First-principles data

According to PBEsol, with HSE06's band energies, TlHoS2 (space group R-3m) has a c-axis electron mobility of 23 cm²/(V s).